Task: estimate the MACE-MPA-0 (machine-learned potential) result for YSc2AlN4 [R-3m].
Answer: lowest zone-centre optic mode frequency (negative when imaginary) 125.2 cm-1